Computed values

At the HSE06 level, trigonal Sc2YLi3S3Te3 (space group P31m, no. 157) (+1.6% (10-10) biaxial strain, out-of-plane dimension fixed) shows a calculated energy gap of 2.01 eV. At the PBEsol level, cubic ordered RbCl0.25Br0.75 (space group Pm-3m, no. 221) shows a calculated energy gap of 4.35 eV. According to DD-RSH-CAM+SOC, monoclinic aluminum antimonate (space group P2/c, no. 13) (fixed AlVO4 cell) has a calculated energy gap of 7.18 eV. According to PBEsol, MgCd3HgO5 (space group P1) has a calculated energy gap of 0.00 eV. At the HSE06+D3(BJ) level, SnWMoS6 (space group Cm) (+1% uniaxial strain along [010]) shows a calculated energy gap of 0.94 eV. According to DD-r²SCANH, rhombohedral CrSbF6 (space group R-3, no. 148) (+3% shear deformation between [1-100] and [0001]) (remark: doubtful: the k-points may have missed a band edge, or a crossing of bands) has a calculated energy gap of 5.90 eV. According to PBEsol, wurtz-stannite Cu2MgSiSe4 has a calculated energy gap of 0.86 eV. According to PBEsol, tetragonal AlHg2LiSe4 (space group I-4, no. 82) (+3% (110) biaxial strain, out-of-plane dimension fixed) has a calculated energy gap of 0.72 eV.